Calculated properties

| compound | space group | method | density of states within about 0.4 eV of the Fermi energy [states/eV per atom] |
|---|---|---|---|
| In5Ge | P2/m | hybrid DFT (HSE06) | 0.403 |